{"compound": "amorphous InGaZnO4 (cooled at 270 K/ps)", "system": "O atom (bonded to 4 Zn; 3.09 Å from the defect) at an O vacancy holding one H (charge +1; as H on metal; the missing O was bonded to 1 In and 2 Zn; nearest metals Zn at 1.8 Å, In at 2.2 Å, Zn at 2.3 Å, In at 2.8 Å and Ga at 3.1 Å)", "method": "DFT-r2SCAN", "remark": "not checked against measurements; a learned potential made the glass; includes a lasting rearrangement of the glass; without the cell's charged background, about 0.2 eV higher per unit of positive charge; with the core hole its sign may differ", "O 1s XPS binding energy shift (initial-state approximation) referenced to the mean of all O sites in the defect-free film [eV]": 0.10, "defect-induced initial-state shift in the O 1s binding energy of the same atom [eV]": -0.34}
{"compound": "a-In₂O₃", "system": "O atom (bonded to 4 In; 3.07 Å from the defect) at interstitial H (charge +1; as a hydroxyl; nearest metals In at 2.6 Å, In at 2.6 Å, In at 2.6 Å, In at 3.1 Å and In at 3.5 Å)", "method": "DFT-r2SCAN", "remark": "not checked against measurements; a learned potential made the glass; without the cell's charged background, about 0.2 eV higher per unit of positive charge; with the core hole its sign may differ", "O 1s XPS binding energy shift (initial-state approximation) referenced to the mean of all O sites in the defect-free film [eV]": 0.31, "defect-induced initial-state shift in the O 1s binding energy of the same atom [eV]": 0.06}
{"compound": "amorphous In-Ga-Zn oxide (In:Ga:Zn = 2:2:1)", "system": "O atom (bonded to 3 In; 3.00 Å from the defect) (the lower in shift of 2 such) at interstitial H (charge -1; as H on metal; nearest metals In at 1.8 Å, Ga at 2.7 Å, In at 2.9 Å, Ga at 3.3 Å and Ga at 3.7 Å)", "method": "DFT-r2SCAN", "remark": "not checked against measurements; a learned potential made the glass; usually not the lowest form at this charge; includes a lasting rearrangement of the glass; without the cell's charged background, about 0.2 eV higher per unit of positive charge; with the core hole its sign may differ", "O 1s XPS binding energy shift (initial-state approximation) referenced to the mean of all O sites in the defect-free film [eV]": -0.49, "defect-induced initial-state shift in the O 1s binding energy of the same atom [eV]": -0.05}
{"compound": "a-Ga₂O₃", "system": "O atom (bonded to 3 Ga; 2.30 Å from the defect) at an O vacancy holding one H (charge -1; as H on metal; the missing O was bonded to 3 Ga; nearest metals Ga at 1.8 Å, Ga at 1.9 Å, Ga at 2.4 Å, Ga at 3.3 Å and Ga at 3.6 Å)", "method": "DFT-r2SCAN", "remark": "not checked against measurements; a learned potential made the glass; metals trap two of the electrons, and in HSE06 such forms are almost never as stable as charge +1; without the cell's charged background, about 0.2 eV higher per unit of positive charge; with the core hole its sign may differ", "O 1s XPS binding energy shift (initial-state approximation) referenced to the mean of all O sites in the defect-free film [eV]": 0.67, "defect-induced initial-state shift in the O 1s binding energy of the same atom [eV]": 0.82}
{"compound": "amorphous Ga-Zn-O with Ga:Zn = 1:1", "system": "O atom (bonded to 1 Ga and 2 Zn; 3.14 Å from the defect) at an O vacancy holding one H (charge -1; as H on metal; the missing O was bonded to 2 Ga and 2 Zn; nearest metals Ga at 1.3 Å, Zn at 1.8 Å, Zn at 2.1 Å, Zn at 3.2 Å and Zn at 3.4 Å)", "method": "DFT-r2SCAN", "remark": "not checked against measurements; a learned potential made the glass; metals trap two of the electrons, and in HSE06 such forms are almost never as stable as charge +1; without the cell's charged background, about 0.2 eV higher per unit of positive charge; with the core hole its sign may differ", "O 1s XPS binding energy shift (initial-state approximation) referenced to the mean of all O sites in the defect-free film [eV]": -0.30, "defect-induced initial-state shift in the O 1s binding energy of the same atom [eV]": 0.02}
{"compound": "amorphous In-Ga-Zn oxide (In:Ga:Zn = 1:1:4)", "system": "O atom (of a hydroxyl; neighbours Ga at 1.90 Å (which has 4 O), Zn at 2.04 Å (4 O); H at 0.981 Å; 0.98 Å from the defect) at interstitial H (charge +1; as a hydroxyl; nearest metals Ga at 2.4 Å, Zn at 2.6 Å, In at 2.6 Å, Ga at 3.1 Å and Ga at 3.5 Å)", "method": "DFT-r2SCAN", "remark": "not checked against measurements; a learned potential made the glass; without the cell's charged background, about 0.2 eV higher per unit of positive charge; with the core hole its sign may differ", "O 1s XPS binding energy shift (initial-state approximation) referenced to the mean of all O sites in the defect-free film [eV]": 1.10, "defect-induced initial-state shift in the O 1s binding energy of the same atom [eV]": 1.55}
{"compound": "amorphous oxide with a metal composition of In:Ga:Zn = 10:1:1", "system": "O atom (bonded to 2 In and 1 Ga; 3.25 Å from the defect) at interstitial H (charge +1; as a hydroxyl; nearest metals In at 2.5 Å, In at 2.7 Å, Zn at 2.7 Å, In at 2.9 Å and In at 3.1 Å)", "method": "DFT-r2SCAN", "remark": "not checked against measurements; a learned potential made the glass; without the cell's charged background, about 0.2 eV higher per unit of positive charge; with the core hole its sign may differ", "O 1s XPS binding energy shift (initial-state approximation) referenced to the mean of all O sites in the defect-free film [eV]": 0.19, "defect-induced initial-state shift in the O 1s binding energy of the same atom [eV]": 0.04}
{"compound": "amorphous oxide with a metal composition of In:Ga:Zn = 5:1:3", "system": "O atom (bonded to 1 In, 1 Ga and 2 Zn; 3.95 Å from the defect) at an O vacancy holding two H (charge +2; as one H on metal and a hydroxyl; the missing O was bonded to 2 In and 1 Zn; nearest metals In at 2.0 Å, In at 2.1 Å, Zn at 2.3 Å, In at 3.2 Å and Zn at 3.3 Å)", "method": "DFT-r2SCAN", "remark": "not checked against measurements; a learned potential made the glass; without the cell's charged background, about 0.2 eV higher per unit of positive charge; with the core hole its sign may differ", "O 1s XPS binding energy shift (initial-state approximation) referenced to the mean of all O sites in the defect-free film [eV]": -0.16, "defect-induced initial-state shift in the O 1s binding energy of the same atom [eV]": 0.06}
{"compound": "amorphous In-Ga-O with In:Ga = 1:1", "system": "O atom (bonded to 1 In and 3 Ga; 1.80 Å from the defect) at an O vacancy holding two H (charge +2; as one H on metal and a hydroxyl; the missing O was bonded to 1 In and 2 Ga; nearest metals Ga at 1.6 Å, In at 2.1 Å, Ga at 2.7 Å, Ga at 3.0 Å and In at 3.2 Å)", "method": "DFT-r2SCAN", "remark": "not checked against measurements; a learned potential made the glass; without the cell's charged background, about 0.2 eV higher per unit of positive charge; with the core hole its sign may differ", "O 1s XPS binding energy shift (initial-state approximation) referenced to the mean of all O sites in the defect-free film [eV]": 0.03, "defect-induced initial-state shift in the O 1s binding energy of the same atom [eV]": 0.29}
{"compound": "amorphous oxide with a metal composition of In:Ga:Zn = 3:2:1", "system": "O atom (bonded to 1 In and 2 Ga; 2.53 Å from the defect) at an O vacancy holding one H (charge -1; as H on metal; the missing O was bonded to 2 In and 2 Ga; nearest metals In at 2.0 Å, In at 2.3 Å, Ga at 2.3 Å, Ga at 2.3 Å and In at 2.9 Å)", "method": "DFT-r2SCAN", "remark": "not checked against measurements; a learned potential made the glass; it may ionize in a larger cell; metals trap two of the electrons, and in HSE06 such forms are almost never as stable as charge +1; without the cell's charged background, about 0.2 eV higher per unit of positive charge; with the core hole its sign may differ", "O 1s XPS binding energy shift (initial-state approximation) referenced to the mean of all O sites in the defect-free film [eV]": -0.22, "defect-induced initial-state shift in the O 1s binding energy of the same atom [eV]": -0.08}
{"compound": "amorphous oxide with a metal composition of In:Ga:Zn = 1:4:1", "system": "O atom (bonded to 1 In, 2 Ga and 1 Zn; 3.16 Å from the defect) at an O vacancy (charge +2; the missing O was bonded to 2 In and 1 Ga; nearest metals Ga at 2.2 Å, In at 2.5 Å, In at 2.6 Å, Ga at 3.1 Å and In at 3.4 Å)", "method": "DFT-r2SCAN", "remark": "not checked against measurements; a learned potential made the glass; without the cell's charged background, about 0.2 eV higher per unit of positive charge; with the core hole its sign may differ", "O 1s XPS binding energy shift (initial-state approximation) referenced to the mean of all O sites in the defect-free film [eV]": 0.08, "defect-induced initial-state shift in the O 1s binding energy of the same atom [eV]": 0.34}
{"compound": "amorphous Ga-Zn oxide (Ga:Zn = 1:2)", "system": "O atom (bonded to 1 Ga and 3 Zn; 3.17 Å from the defect) at interstitial H (charge +1; as a hydroxyl; nearest metals Ga at 2.4 Å, Zn at 2.5 Å, Zn at 2.5 Å, Zn at 2.6 Å and Zn at 2.8 Å)", "method": "DFT-r2SCAN", "remark": "not checked against measurements; a learned potential made the glass; includes a lasting rearrangement of the glass; without the cell's charged background, about 0.2 eV higher per unit of positive charge; with the core hole its sign may differ", "O 1s XPS binding energy shift (initial-state approximation) referenced to the mean of all O sites in the defect-free film [eV]": 0.31, "defect-induced initial-state shift in the O 1s binding energy of the same atom [eV]": -0.10}
{"compound": "amorphous oxide with a metal composition of In:Ga:Zn = 3:1:1", "system": "O atom (neighbours In at 2.07 Å (which has 5 O), In at 2.10 Å (5 O), In at 2.24 Å (6 O), In at 2.33 Å (6 O)), defect-free, quenched sample 1", "method": "DFT-r2SCAN", "remark": "not checked against measurements; a learned potential made the glass", "O 1s XPS binding energy shift (initial-state approximation) referenced to the mean of all O sites in the defect-free film [eV]": 0.16}
{"compound": "amorphous In-Ga-O with In:Ga = 2:1", "system": "O atom (bonded to 3 In and 1 Ga; 2.50 Å from the defect) at an O vacancy holding two H (charge +2; as one H on metal and a hydroxyl; the missing O was bonded to 4 In; nearest metals In at 2.1 Å, In at 2.2 Å, In at 2.3 Å, In at 2.6 Å and In at 3.6 Å)", "method": "DFT-r2SCAN", "remark": "not checked against measurements; a learned potential made the glass; without the cell's charged background, about 0.2 eV higher per unit of positive charge; with the core hole its sign may differ", "O 1s XPS binding energy shift (initial-state approximation) referenced to the mean of all O sites in the defect-free film [eV]": 0.53, "defect-induced initial-state shift in the O 1s binding energy of the same atom [eV]": 0.54}
{"compound": "amorphous oxide with a metal composition of In:Ga:Zn = 1:2:1", "system": "O atom (bonded to 1 In and 2 Ga; 3.09 Å from the defect) at an O vacancy (charge 0; the missing O was bonded to 2 Ga and 1 Zn; nearest metals Ga at 1.5 Å, Ga at 1.6 Å, Zn at 2.1 Å, Zn at 3.4 Å and Ga at 3.5 Å)", "method": "DFT-r2SCAN", "remark": "not checked against measurements; a learned potential made the glass; with the core hole its sign may differ", "O 1s XPS binding energy shift (initial-state approximation) referenced to the mean of all O sites in the defect-free film [eV]": -0.12, "defect-induced initial-state shift in the O 1s binding energy of the same atom [eV]": -0.09}
{"compound": "amorphous In-Ga-O with In:Ga = 3:1", "system": "O atom (bonded to 2 In and 1 Ga; 3.52 Å from the defect) at an O vacancy holding two H (charge 0; as two H on metals; the missing O was bonded to 2 In and 2 Ga; nearest metals Ga at 2.1 Å, In at 2.1 Å, Ga at 2.2 Å, In at 2.5 Å and Ga at 3.3 Å)", "method": "DFT-r2SCAN", "remark": "not checked against measurements; a learned potential made the glass; with the core hole its sign may differ", "O 1s XPS binding energy shift (initial-state approximation) referenced to the mean of all O sites in the defect-free film [eV]": -0.38, "defect-induced initial-state shift in the O 1s binding energy of the same atom [eV]": 0.10}
{"compound": "amorphous oxide with a metal composition of In:Ga:Zn = 5:1:6", "system": "O atom (bonded to 1 In and 3 Zn; 3.56 Å from the defect) at an O vacancy holding two H (charge 0; as two H on metals; the missing O was bonded to 2 In and 1 Ga; nearest metals Ga at 1.8 Å, In at 2.1 Å, Zn at 3.0 Å, In at 3.2 Å and Zn at 3.4 Å)", "method": "DFT-r2SCAN", "remark": "not checked against measurements; a learned potential made the glass; includes a lasting rearrangement of the glass; with the core hole its sign may differ", "O 1s XPS binding energy shift (initial-state approximation) referenced to the mean of all O sites in the defect-free film [eV]": 0.11, "defect-induced initial-state shift in the O 1s binding energy of the same atom [eV]": 0.04}
{"compound": "amorphous In-Zn-O with In:Zn = 1:1", "system": "O atom (bonded to 3 In and 1 Zn; 3.54 Å from the defect) at interstitial H (charge -1; as a hydroxyl; nearest metals In at 2.6 Å, In at 2.6 Å, Zn at 2.7 Å, In at 2.7 Å and In at 2.9 Å)", "method": "DFT-r2SCAN", "remark": "not checked against measurements; a learned potential made the glass; it may ionize in a larger cell; metals trap two of the electrons, and in HSE06 such forms are almost never as stable as charge +1; without the cell's charged background, about 0.2 eV higher per unit of positive charge; with the core hole its sign may differ", "O 1s XPS binding energy shift (initial-state approximation) referenced to the mean of all O sites in the defect-free film [eV]": -0.23, "defect-induced initial-state shift in the O 1s binding energy of the same atom [eV]": 0.00}
{"compound": "amorphous In-Ga-Zn oxide (In:Ga:Zn = 2:1:1)", "system": "O atom (bonded to 1 In, 1 Ga and 2 Zn; 2.91 Å from the defect) at interstitial H (charge +1; as a hydroxyl; nearest metals Zn at 2.2 Å, Ga at 2.4 Å, Zn at 2.4 Å, In at 2.6 Å and In at 2.8 Å)", "method": "DFT-r2SCAN", "remark": "not checked against measurements; a learned potential made the glass; without the cell's charged background, about 0.2 eV higher per unit of positive charge; with the core hole its sign may differ", "O 1s XPS binding energy shift (initial-state approximation) referenced to the mean of all O sites in the defect-free film [eV]": 0.65, "defect-induced initial-state shift in the O 1s binding energy of the same atom [eV]": 0.21}
{"compound": "amorphous oxide with a metal composition of In:Ga:Zn = 4:1:1", "system": "O atom (bonded to 3 In and 1 Zn; to 3 In without the defect; 2.84 Å from the defect) at an O vacancy holding one H (charge -1; as H on metal; the missing O was bonded to 3 In and 1 Ga; nearest metals In at 1.6 Å, In at 1.7 Å, In at 2.5 Å, In at 3.3 Å and In at 3.4 Å)", "method": "DFT-r2SCAN", "remark": "not checked against measurements; a learned potential made the glass; it may ionize in a larger cell; metals trap two of the electrons, and in HSE06 such forms are almost never as stable as charge +1; without the cell's charged background, about 0.2 eV higher per unit of positive charge; with the core hole its sign may differ", "O 1s XPS binding energy shift (initial-state approximation) referenced to the mean of all O sites in the defect-free film [eV]": -0.31, "defect-induced initial-state shift in the O 1s binding energy of the same atom [eV]": 0.38}
{"compound": "amorphous oxide with a metal composition of In:Ga:Zn = 1:1:2", "system": "O atom (bonded to 1 Ga and 3 Zn; 2.91 Å from the defect) at interstitial H (charge -1; as H on metal; nearest metals Zn at 1.7 Å, In at 1.9 Å, Zn at 2.3 Å, Zn at 2.9 Å and Ga at 3.1 Å)", "method": "DFT-r2SCAN", "remark": "not checked against measurements; a learned potential made the glass; usually not the lowest form at this charge; includes a lasting rearrangement of the glass; without the cell's charged background, about 0.2 eV higher per unit of positive charge; with the core hole its sign may differ", "O 1s XPS binding energy shift (initial-state approximation) referenced to the mean of all O sites in the defect-free film [eV]": -0.25, "defect-induced initial-state shift in the O 1s binding energy of the same atom [eV]": -0.07}
{"compound": "amorphous oxide with a metal composition of In:Ga:Zn = 1:3:6", "system": "O atom (bonded to 1 Ga and 3 Zn; 3.76 Å from the defect) at interstitial H (charge +1; as a hydroxyl; nearest metals Ga at 2.4 Å, Zn at 2.6 Å, Zn at 2.7 Å, Zn at 2.8 Å and Ga at 3.2 Å)", "method": "DFT-r2SCAN", "remark": "not checked against measurements; a learned potential made the glass; without the cell's charged background, about 0.2 eV higher per unit of positive charge; with the core hole its sign may differ", "O 1s XPS binding energy shift (initial-state approximation) referenced to the mean of all O sites in the defect-free film [eV]": 0.17, "defect-induced initial-state shift in the O 1s binding energy of the same atom [eV]": 0.07}
{"compound": "amorphous oxide with a metal composition of In:Ga:Zn = 4:2:3", "system": "O atom (bonded to 1 In, 1 Ga and 1 Zn; to 1 In, 2 Ga and 1 Zn without the defect; 2.45 Å from the defect) at an O vacancy holding one H (charge +1; as H on metal; the missing O was bonded to 1 In, 1 Ga and 1 Zn; nearest metals Ga at 2.0 Å, Zn at 2.0 Å, In at 2.2 Å, In at 3.2 Å and In at 3.3 Å)", "method": "DFT-r2SCAN", "remark": "not checked against measurements; a learned potential made the glass; includes a lasting rearrangement of the glass; without the cell's charged background, about 0.2 eV higher per unit of positive charge; with the core hole its sign may differ", "O 1s XPS binding energy shift (initial-state approximation) referenced to the mean of all O sites in the defect-free film [eV]": -0.14, "defect-induced initial-state shift in the O 1s binding energy of the same atom [eV]": -0.21}
{"compound": "amorphous oxide with a metal composition of In:Ga:Zn = 3:1:2", "system": "O atom (bonded to 2 In and 2 Ga; 3.38 Å from the defect) at an O vacancy (charge 0; the missing O was bonded to 1 In, 1 Ga and 2 Zn; nearest metals In at 1.4 Å, Zn at 1.8 Å, Zn at 2.6 Å, Ga at 3.0 Å and Ga at 3.6 Å)", "method": "DFT-r2SCAN", "remark": "not checked against measurements; a learned potential made the glass; with the core hole its sign may differ", "O 1s XPS binding energy shift (initial-state approximation) referenced to the mean of all O sites in the defect-free film [eV]": 0.01, "defect-induced initial-state shift in the O 1s binding energy of the same atom [eV]": -0.18}